Computed values

crystal & symmetry & method & mean atomic volume [Å³ per atom] \\
\hline
Li$_2$H & R$\bar{3}$m & rev-vdW-DF2 & 12 \\